Crystal; Symmetry; System; Method; Remark; Principal ¹³⁹La hyperfine value (smallest in size) [MHz]; Principal ¹³⁹La hyperfine value (middle in size) [MHz]; Principal ¹³⁹La hyperfine value (largest in size) [MHz]
hexagonal La₂O₃; P-3m1; N-for-O substitution neighboring a Si-for-La substitution, charge -1, spin 1/2, on the O site with 4 La at a mean 2.39 Å, about C1 symmetry, nucleus: La with 7 O at 2.32 to 2.79 Å, 3.86 Å from the atom with the most spin; HSE06 hybrid DFT; "this charge is never the stable one; the cell is far too small for this state; the isotropic part lacks core polarization"; 21.6; 22.5; 22.9
ferroelectric orthorhombic HfO₂; -; La-for-Hf substitution neighboring a Ta-for-Hf substitution, charge -1, spin 1/2, about C1 symmetry, nucleus: La with 8 O at 2.21 to 2.89 Å, part of the defect, 3.57 Å from the atom with the most spin; HSE06 hybrid DFT; "hardly checked against measurements for such a metal; the electron may be partly the host's own; the isotropic part lacks core polarization"; -7.12; -9.88; -10.2